Computed values

RaSnO3 (Pm-3m) / r2SCAN / ρ 8.91 g/cm3 / E_hull (compound itself excluded from the hull) -28 meV atom⁻¹ / cohesive energy (E_coh) 4.98 eV atom⁻¹
epsilon-Ag3Sn (Pmmn) / r2SCAN+rVV10 / magnetic moment per atom 0.00 Bohr magnetons per atom
Ti3Os4Si (Im-3m) / r2SCAN / formation energy -0.74 eV atom⁻¹
AgCuCdSnSe4 (I-4) / HSE06 / calculated band gap 0.60 eV
LiSrSb (Pnma) / HSE06 / calculated direct gap Eg^dir 1.18 eV / calculated band-gap energy (incl. SOC) 1.00 eV
Cs5Na13(BO3)6 (P1) / r2SCAN / magnetic moment per atom 0.00 Bohr magnetons per atom
Li8Ti12B32Cl (R-3m) / r2SCAN / ρ 3.20 g/cm3 / E_hull (compound itself excluded from the hull) 10 meV atom⁻¹ / cohesive energy (E_coh) 5.96 eV atom⁻¹ / D(EF) 0.12 per eV per atom
Sc2ZrN3 (Immm), (105) face / r2SCAN / surface energy σ 1.82 J/m²